Simulation summary

P incorporated on the O sublattice (site 1 of 4) in hafnium vanadium oxide HfVO4 in C2/m, No. 12 (substitution level 1/24) was studied in r2SCAN, where its a-axis lattice constant equals 13.10 Å, its length of lattice vector b equals 3.834 Å, its lattice constant c equals 6.654 Å, its doped-site bond distance d_avg, averaged over the 3 nearest neighbours equals 2.404 Å and its atomic volume change ΔΩ/Ω0 equals 2.249 %.

Ti3O4 in I4/mmm was studied in r2SCAN, where its a-axis lattice constant equals 4.125 Å and its lattice constant c equals 8.156 Å.

Within r2SCAN, intermetallic RhIn4 in P2/m, No. 10 is found to have an a-axis lattice constant of 4.518 Å, a length of lattice vector b of 4.518 Å and a lattice constant c of 5.946 Å.

Within r2SCAN, Rh incorporated on the Cr sublattice (3-fold site) in chromium carbide Cr23C6 in Fm-3m, No. 225 (substitution level 1/23) is found to have an a-axis lattice constant of 10.52 Å, a doped-site bond distance d_avg, averaged over the 3 nearest neighbours of 2.182 Å and an atomic volume change ΔΩ/Ω0 of 1.145 %.

TaNb2MoS8 in Pmm2 was studied in r2SCAN+D3(BJ), where its a-axis lattice constant equals 3.293 Å, its length of lattice vector b equals 12.22 Å and its lattice constant c equals 5.712 Å.

Ga13Si2Al5B5As25 in Cm (middle pair) was studied in PBEsol, where its a-axis lattice constant equals 12.76 Å, its length of lattice vector b equals 19.39 Å, its lattice constant c equals 9.496 Å and its minimum distance between the two silicon atoms equals 5.278 Å.

In3Se2S2 in P-1, No. 2 was studied in r2SCAN, where its a-axis lattice constant equals 3.890 Å, its length of lattice vector b equals 6.738 Å, its lattice constant c equals 6.776 Å, its calculated density equals 5.590 g/cm^3, its mean nearest-neighbour distance equals 2.688 Å and its average distance between Se and its 4 nearest neighbours equals 2.764 Å.

Within r2SCAN, ordered HfGe0.5Si0.5O4 in Cmm2, No. 35 is found to have an a-axis lattice constant of 6.423 Å, a length of lattice vector b of 6.467 Å and a lattice constant c of 6.049 Å.

Y substituting for U in UCuSb in P63/mmc (1 in 12) was studied in PBEsol, where its a-axis lattice constant equals 4.836 Å, its lattice constant c equals 5.707 Å, its doped-site bond distance d_avg, averaged over the 14 nearest neighbours equals 3.127 Å and its atomic volume change ΔΩ/Ω0 equals 0.590 %.

Within PBEsol, N substituting for C (site 1 of 3) in CrZrTaC3 in Imm2 (1 in 15) is found to have an a-axis lattice constant of 3.141 Å, a length of lattice vector b of 4.449 Å, a lattice constant c of 9.288 Å, a doped-site bond distance d_avg, averaged over the 6 nearest neighbours of 2.243 Å and an atomic volume change ΔΩ/Ω0 of 0.017 %.

Within r2SCAN, Ag substituting for Sr in BaSrSnO4 in Cmcm (1 in 6) is found to have an a-axis lattice constant of 5.797 Å, a length of lattice vector b of 12.98 Å, a lattice constant c of 5.801 Å, a doped-site bond distance d_avg, averaged over the 9 nearest neighbours of 2.888 Å and an atomic volume change ΔΩ/Ω0 of -0.481 %.

Within PBEsol, B incorporated on the N sublattice (site 1 of 2) in beta-Cr2N (x_B = 11.1%) is found to have an a-axis lattice constant of 4.754 Å, a lattice constant c of 4.343 Å, a doped-site bond distance d_avg, averaged over the 6 nearest neighbours of 2.009 Å and an atomic volume change ΔΩ/Ω0 of 1.130 %.